First-principles data

When vanadium dibromide (VBr2) (space group No. 166) is calculated with r²SCAN+U+rVV10, the Bader volume averaged over V sites is 12.1 Å^3 and the Bader volume averaged over Br sites is 32.4 Å^3.
When SnSeS (space group P63mc) is calculated with r²SCAN+rVV10, the Bader volume averaged over Sn sites is 15.5 Å^3, the Bader volume averaged over Se sites is 30.4 Å^3 and the Bader volume averaged over S sites is 28.4 Å^3.
When HfRh2P2 (space group P-3m1) is calculated with r²SCAN, the Bader volume averaged over Hf sites is 13.0 Å^3, the Bader volume averaged over Rh sites is 16.5 Å^3 and the Bader volume averaged over P sites is 15.8 Å^3.
We ran r²SCAN+U on Ba3Sr5MnTi7O24 (space group No. 8) and found that its Bader volume averaged over Ba sites is 20.0 Å^3, its Bader volume averaged over Sr sites is 15.5 Å^3, its Bader volume averaged over Mn sites is 6.7 Å^3, its Bader volume averaged over Ti sites is 6.8 Å^3 and its Bader volume averaged over O sites is 12.3 Å^3.
When YbPO4 (space group I41/amd) is calculated with r²SCAN, the Bader volume averaged over Yb sites is 11.5 Å^3, the Bader volume averaged over P sites is 2.7 Å^3 and the Bader volume averaged over O sites is 13.8 Å^3.
We ran r²SCAN+rVV10 on CH5Br3SZn (space group No. 1) and found that its Bader volume averaged over Zn sites is 13.4 Å^3, its Bader volume averaged over C sites is 11.4 Å^3, its Bader volume averaged over H sites is 5.9 Å^3, its Bader volume averaged over S sites is 22.2 Å^3 and its Bader volume averaged over Br sites is 37.8 Å^3.
We ran r²SCAN+rVV10 on thallium silver cadmium chloride (TlAg2CdCl8) (space group No. 10) and found that its Bader volume averaged over Tl sites is 18.1 Å^3, its Bader volume averaged over Ag sites is 17.9 Å^3, its Bader volume averaged over Cd sites is 15.9 Å^3 and its Bader volume averaged over Cl sites is 28.5 Å^3.
We ran r²SCAN+U on MgGaTiO4 (space group P4122) and found that its Bader volume averaged over Mg sites is 4.5 Å^3, its Bader volume averaged over Ga sites is 8.9 Å^3, its Bader volume averaged over Ti sites is 7.8 Å^3 and its Bader volume averaged over O sites is 13.2 Å^3.